- O6Pb2TiZr in #99: PBEsol+U energy relative to the Pmm2 phase -8.92 meV/atom